Calculated properties

A substitutional Ti impurity at the Mg site paired with a H interstitial (Ti_Mg–H_i) in MgO (magnesium oxide) (charge -1, spin 1, about C3v symmetry, nucleus: Ti with 1 H at 1.69 Å and 6 O at 2.23 to 2.25 Å, part of the defect and with the most spin) was studied in r²SCAN on HSE06 geometries (remark: transition-metal guests' couplings missed their lab check; the orbital term is left out, and may be large; in a test radical the isotropic part was over 25% off the all-electron value), where its axial ⁴⁷Ti hyperfine coupling b (A∥ = a + 2b) equals 3.84 MHz.